Calculated properties

K3Cu3P2 (space group R-3m) was studied in MACE-MPA-0 (machine-learned potential), where its energy of formation equals -0.33 eV/atom.